| Compound | System | Theory | Remark | Result |
|---|---|---|---|---|
| aqueous oxidation of the Si-Si bond of Si(OSiH3)(SiH3)2-SiH3 (a cluster model of silicon under its native oxide) by H2O2 | 1 M etchant, +3 explicit H2O, multi-step oxidation | r2SCAN-D4/SMD//B3LYP-D4 | this method missed its lab check | Gibbs energy barrier at 25 °C (largest rise from the reactants or any minimum reached first) 72.2 kJ/mol; log10 of the Eyring rate per bond in s⁻¹ (25 °C, 1 mol/L of etchant) 0.2 |
| P-O cleavage in PO(OH)<sub>2</sub>-OPO(OH)<sub>2</sub> (cluster model of PSG, water as reactant and solvent) | 3 further explicit waters, in pure water, an alternative to the lowest path found, dissociative path | LC-ωPBE-D3(BJ)/SMD//B3LYP-D4 | this method missed its lab check; rough, as a constrained structure stands in for a saddle | Gibbs energy barrier at 25 °C (largest rise from the reactants or any minimum reached first) 137.1 kJ/mol |
| the aqueous oxidation of the In-As bond of In(OH)2(H2O)-AsH2 (a cluster model of InAs) by Br2 | 3 further explicit waters, etchant at 1 mol/L, an alternative to the lowest path found, multistep oxidation | ωB97M-V/C-PCM//B3LYP-D4 | this method missed its lab check; rough, as a constrained structure stands in for a saddle; the metal has fewer neighbors than in many solids, so may react far more easily than its film; the metal may hold too few waters; ωB97M-V's barriers on metals are below measured ones | Gibbs energy barrier at 25 °C (largest rise from the reactants or any minimum reached first) 25.1 kJ/mol |
| wet-etch reaction in which HCl in water breaks the Si-Si bond of silicon modeled as a SiH<sub>2</sub>(SiH<sub>3</sub>)-SiH<sub>3</sub> cluster | 3 more waters included explicitly, 1 mol dm⁻³ etchant with its components already associated, proceeds directly with no adduct | ωB97M-V/SMD//B3LYP-D4 | this method missed its lab check | Gibbs energy barrier at 25 °C (largest rise from the reactants or any minimum reached first) 126.4 kJ/mol; log10 of the Eyring rate per bond in s⁻¹ (25 °C, 1 mol/L of preassociated etchant) -9.4 |